Computed values

NiCl2 [P21/c, no. 14], lattice fixed to that of PdCl2 | DFT (r2SCAN) | calculated smallest direct gap: 0.524 eV; vs measured: unstrained NiCl2 (R-3m): band gap = 4.7 eV
SbGaF6 [R-3, no. 148] | hybrid DFT (HSE06) | energy of formation: -2.52 eV/atom
PtSrTeO6 [P312, no. 149] | N12 | elastic Debye temperature: 375.6 K
Zn3Ni4Fe [P4/mmm, no. 123], +2% equibiaxial strain in (001), other strain components zero | SevenNet-l3i5 (machine-learned potential) | energy relative to the unstrained cell: 8.844 meV/atom | mean in-plane stress, positive in tension: 5.674 GPa
tetragonal YOCl [P4/nmm, no. 129] | HSE06+BSE | refractive index at 589 nm with excitons: 2.143
AgK2Cs3Sb2 [R-3m, no. 166], (10-10)-plane biaxial strain: -3.6% | evGW0@PBEsol | calculated smallest direct gap: 2.382 eV
Mo4Ta2C3 [C2/m, no. 12], (001)-plane biaxial strain: -0.8% | DFT-PBEsol | volume: 12.6 Å³/atom
AgTeS2 [Pmn21], at 4 GPa | DFT-PBEsol | density of states within about 0.2 eV of the Fermi level: 0.269 states/eV per atom
Hg3S2Se [P63mc] | DFT (r2SCAN) (remark: doubtful) | mean distance to the nearest neighbour: 2.590 Å | lattice constant c: 20.91 Å | mean distance from the Hg site to its 4 nearest neighbours: 2.610 Å
UYO4 [I41/amd, no. 141] | hybrid DFT (HSE06) | volume: 12.5 Å³/atom
Fe3LaSr2O9 [P-3m1, no. 164] | CHGNet 0.3.0 (machine-learned potential) | volume: 12.1 Å³/atom
ordered MnGa0.2Al0.8 [P4/mmm, no. 123] | DFT (r2SCAN) (remark: doubtful: the cell is unstable against strain in DFT) | shear modulus (Hill average): 47.39 GPa | Young's modulus (Hill average): 123.6 GPa | elastic constant C11: 120.9 GPa | elastic constant C12: 102.7 GPa | elastic constant C13: 95.05 GPa | elastic constant C33: 120.5 GPa
ZrHf3S2Se6 [P3m1, no. 156] | HSE06+D3(BJ) | calculated band gap: 1.10 eV
fergusonite LuNbO4 [C2/c], +1.5% biaxial strain in the (001) plane | hybrid DFT (HSE06) | onset of strong absorption (10 per μm): 5.789 eV | reflectance at 589 nm: 13.45 % | refractive index at 589 nm: 2.158 | extinction coefficient at 589 nm: 0.000 | refractive index at 193 nm: 3.082 | extinction coefficient at 193 nm: 0.890
ZnAu2SiS3Se [Cm, no. 8] | evGW0@r²SCAN | calculated band gap: 1.92 eV
SrPd6Bi [Cmmm] | DFT (r2SCAN) | density of states within about 0.4 eV of the Fermi level: 0.397 states/eV per atom
Ga3Y6O2 [I4/mmm, no. 139] | DFT (LDA) | density of states within about 0.4 eV of the Fermi level: 0.455 states/eV per atom
ordered Hg0.5Mg0.5Te [P63mc, no. 186] | DFT-PBEsol | energy of formation: -0.47 eV/atom
Al4CO4 [Cmc21], +6.75% shear strain between [010] and [100] | DFT (LDA) | calculated smallest direct gap: 3.751 eV
GaCrF6 [P-3, no. 147] | hybrid DFT (HSE06) | energy of formation: -2.91 eV/atom
Al2TiLa3O9 [P-3m1, no. 164], at 6 GPa | EV93 | calculated band gap: 0.00 eV
VSr2GeO6 [Fm-3m, no. 225], under +2.25% shear between [001] and [110] | BLYP | density of states within about 0.2 eV of the Fermi level: 0.417 states/eV per atom | spin polarisation near the Fermi level: 100 % | largest spin moment on one atom: 0.975 μB
In2AuNi2Cu [Cmmm, no. 65] | PET-OMat-S (machine-learned potential) | bulk modulus: 95 GPa
Sb2As2Se3Te3 [R3m, no. 160] | r²SCAN+D3(BJ) | energy of formation: -0.11 eV/atom